Calculated properties

At the LDA on r2SCAN+rVV10 geometries level, a vacuum-separated HfO2 (001) slab containing 6 cation planes and constructed from the antipolar orthorhombic structure (space group Pbca) (indexed on a 10.0 × 5.2 × 5.0 Å cell, with 5 H2O taken up on each face per 52 Å² cell) (remark: the same calculation in r2SCAN+rVV10 missed its lab check) shows a surface energy (mean of both faces, relative to the crystal and free H2O at 0 K) of -0.64 J/m2 and an energy change from the bare film (per H2O taken up, negative if favorable) of -1.726 eV. According to one-shot HSE06 on r2SCAN+rVV10 orbitals and geometries, a free-standing Hf0.5Zr0.5O2 slab (parent phase: monoclinic P21/c, orientation: (110), cation layers: 8) (Hf and Zr in alternate planes, 2×1 cell, bare) (remark: not checked against measurements) has a surface energy (mean of both faces) of 1.44 J/m2, an energy relative to the bulk monoclinic (P21/c) phase of 429.9 meV per cation and an energy of the crystal that it was cut from relative to the bulk monoclinic (P21/c) phase of 0.1 meV per cation. At the PBEsol on r2SCAN+rVV10 geometries level, a free-standing (111) film of 5 cation layers cut from cubic (Fm-3m) ZrO2 (in-plane lattice relaxed, with areas as cut, bare, held to its symmetry) (remark: not checked against measurements; keeps its phase only while its symmetry is held) shows a surface energy (mean of both faces) of 0.87 J/m2, an energy relative to the bulk monoclinic (P21/c) phase of 386.1 meV per cation and a magnitude of the difference between its faces' vacuum levels of 0.00 eV.